{"compound": "Hf2Zr3Se10", "space_group": "R-3m", "method": "DFT-r2SCAN", "density of states N(E) averaged over approximately E_F ± 0.4 eV [states/eV per atom]": 0.244}